Calculated properties

[r²SCAN+rVV10] C9H8Cl3NO2 in P-1, triclinic: mean Bader basin volume (C) = 8.7 Å³, mean Bader basin volume (H) = 5.3 Å³, mean Bader basin volume (O) = 16.4 Å³, mean Bader basin volume (N) = 12.9 Å³, mean Bader basin volume (Cl) = 29.2 Å³
[DFT (r2SCAN)] Mg2PdGa3 in Pmm2: mean Bader basin volume (Mg) = 6.3 Å³, mean Bader basin volume (Pd) = 25.2 Å³, mean Bader basin volume (Ga) = 22.3 Å³
[DFT (r2SCAN)] Sc4IrGa12 in Im-3m, cubic: mean Bader basin volume (Sc) = 11.8 Å³, mean Bader basin volume (Ir) = 23.1 Å³, mean Bader basin volume (Ga) = 18.2 Å³
[DFT (r2SCAN)] Pu5Pt3 in P63/mcm: mean Bader basin volume (Pu) = 22.7 Å³, mean Bader basin volume (Pt) = 26.8 Å³
[r²SCAN+U+rVV10] CsLaCoCl6 in C2, monoclinic: mean Bader basin volume (Cs) = 39.1 Å³, mean Bader basin volume (La) = 20.9 Å³, mean Bader basin volume (Co) = 10.7 Å³, mean Bader basin volume (Cl) = 33.7 Å³
[DFT (r2SCAN)] Pd3Be in Cmcm, orthorhombic: mean Bader basin volume (Pd) = 16.7 Å³, mean Bader basin volume (Be) = 2.2 Å³
[r²SCAN+U] NiGeIrO6 in P-31c, trigonal: mean Bader basin volume (Ni) = 9.1 Å³, mean Bader basin volume (Ge) = 6.0 Å³, mean Bader basin volume (Ir) = 10.6 Å³, mean Bader basin volume (O) = 11.2 Å³
[r²SCAN+U] K2Fe2O(BO3)2 in P321, trigonal: mean Bader basin volume (K) = 20.1 Å³, mean Bader basin volume (Fe) = 9.8 Å³, mean Bader basin volume (B) = 1.8 Å³, mean Bader basin volume (O) = 18.0 Å³
[DFT (r2SCAN)] CaRh2In2 in P4/mbm, tetragonal: mean Bader basin volume (Ca) = 13.7 Å³, mean Bader basin volume (Rh) = 21.4 Å³, mean Bader basin volume (In) = 19.2 Å³
[r²SCAN+rVV10] Rb4U3SnS12 in Im-3m, cubic: mean Bader basin volume (Rb) = 27.5 Å³, mean Bader basin volume (U) = 17.4 Å³, mean Bader basin volume (Sn) = 18.4 Å³, mean Bader basin volume (S) = 30.6 Å³
[r²SCAN+rVV10] C11H8ClN5O7 in P-1, triclinic: mean Bader basin volume (C) = 9.3 Å³, mean Bader basin volume (H) = 4.2 Å³, mean Bader basin volume (O) = 15.6 Å³, mean Bader basin volume (N) = 9.8 Å³, mean Bader basin volume (Cl) = 27.7 Å³
[r²SCAN+U] PbFePuO6 in P-31c, trigonal: mean Bader basin volume (Pb) = 21.7 Å³, mean Bader basin volume (Fe) = 7.8 Å³, mean Bader basin volume (Pu) = 13.2 Å³, mean Bader basin volume (O) = 15.0 Å³
[r²SCAN+rVV10] BaPdAs in P-6m2, hexagonal: mean Bader basin volume (Ba) = 26.5 Å³, mean Bader basin volume (Pd) = 24.2 Å³, mean Bader basin volume (As) = 26.7 Å³
[DFT (r2SCAN)] ZnAlF5 in C2/c, monoclinic: mean Bader basin volume (Zn) = 9.0 Å³, mean Bader basin volume (Al) = 3.0 Å³, mean Bader basin volume (F) = 13.6 Å³
[r²SCAN+U] Sr4Ca4Co7FeO24 in Cm, monoclinic: mean Bader basin volume (Sr) = 14.7 Å³, mean Bader basin volume (Ca) = 11.6 Å³, mean Bader basin volume (Co) = 6.9 Å³, mean Bader basin volume (Fe) = 6.5 Å³, mean Bader basin volume (O) = 11.7 Å³
[DFT (r2SCAN)] Zr4Ru5In in P4/mmm, tetragonal: mean Bader basin volume (Zr) = 12.9 Å³, mean Bader basin volume (Ru) = 20.9 Å³, mean Bader basin volume (In) = 16.0 Å³
[DFT (r2SCAN)] VMnCAs in P-3m1, trigonal: mean Bader basin volume (V) = 8.7 Å³, mean Bader basin volume (Mn) = 9.1 Å³, mean Bader basin volume (C) = 11.1 Å³, mean Bader basin volume (As) = 18.4 Å³
[DFT (r2SCAN)] Cu2ZnSiSe2S2 in Fmm2, orthorhombic: mean Bader basin volume (Cu) = 14.2 Å³, mean Bader basin volume (Zn) = 13.9 Å³, mean Bader basin volume (Si) = 7.6 Å³, mean Bader basin volume (Se) = 28.1 Å³, mean Bader basin volume (S) = 24.7 Å³
[DFT (r2SCAN)] Mn3IrSi in P213: mean Bader basin volume (Mn) = 12.0 Å³, mean Bader basin volume (Ir) = 21.3 Å³, mean Bader basin volume (Si) = 12.0 Å³
[DFT (r2SCAN)] Sc2Ni3Si5 in Ibam, orthorhombic: mean Bader basin volume (Sc) = 10.8 Å³, mean Bader basin volume (Ni) = 14.6 Å³, mean Bader basin volume (Si) = 14.6 Å³
[DFT (r2SCAN)] Ca2NiPtZn in Imm2, orthorhombic: mean Bader basin volume (Ca) = 14.1 Å³, mean Bader basin volume (Ni) = 20.9 Å³, mean Bader basin volume (Pt) = 30.2 Å³, mean Bader basin volume (Zn) = 20.1 Å³
[DFT (r2SCAN)] Zr3NiRu2Ga3 in P-62m: mean Bader basin volume (Zr) = 13.7 Å³, mean Bader basin volume (Ni) = 15.3 Å³, mean Bader basin volume (Ru) = 21.6 Å³, mean Bader basin volume (Ga) = 16.1 Å³
[DFT (r2SCAN)] Sc4RuPt3 in I4/mmm: mean Bader basin volume (Sc) = 10.0 Å³, mean Bader basin volume (Ru) = 22.4 Å³, mean Bader basin volume (Pt) = 25.3 Å³
[DFT (r2SCAN)] LaMgAuSn in F-43m, cubic: mean Bader basin volume (La) = 22.2 Å³, mean Bader basin volume (Mg) = 8.0 Å³, mean Bader basin volume (Au) = 32.6 Å³, mean Bader basin volume (Sn) = 37.3 Å³
[DFT (r2SCAN)] Sc3Ag2In4 in C2/m, monoclinic: mean Bader basin volume (Sc) = 13.5 Å³, mean Bader basin volume (Ag) = 24.2 Å³, mean Bader basin volume (In) = 26.0 Å³
[DFT (r2SCAN)] Nb4CTe5 in C2/m, monoclinic: mean Bader basin volume (Nb) = 14.6 Å³, mean Bader basin volume (C) = 12.4 Å³, mean Bader basin volume (Te) = 32.1 Å³
[r²SCAN+rVV10] Pt3Bi4Te2 in P31m: mean Bader basin volume (Pt) = 23.2 Å³, mean Bader basin volume (Bi) = 27.3 Å³, mean Bader basin volume (Te) = 28.8 Å³
[DFT (r2SCAN)] Sr2CaPd4Zn3 in P-4m2, tetragonal: mean Bader basin volume (Sr) = 19.5 Å³, mean Bader basin volume (Ca) = 13.8 Å³, mean Bader basin volume (Pd) = 26.2 Å³, mean Bader basin volume (Zn) = 18.3 Å³
[DFT (r2SCAN)] TaVIr2Si2 in Pm, monoclinic: mean Bader basin volume (Ta) = 13.5 Å³, mean Bader basin volume (V) = 10.1 Å³, mean Bader basin volume (Ir) = 23.2 Å³, mean Bader basin volume (Si) = 14.2 Å³
[DFT (r2SCAN)] MgZr4Pd in P4/mmm, tetragonal: mean Bader basin volume (Mg) = 10.3 Å³, mean Bader basin volume (Zr) = 23.2 Å³, mean Bader basin volume (Pd) = 23.6 Å³
[DFT (r2SCAN)] Ni3Pt in Imm2: mean Bader basin volume (Ni) = 10.6 Å³, mean Bader basin volume (Pt) = 16.2 Å³
[DFT (r2SCAN)] VWAs4 in Cm, monoclinic: mean Bader basin volume (V) = 9.9 Å³, mean Bader basin volume (W) = 14.7 Å³, mean Bader basin volume (As) = 18.7 Å³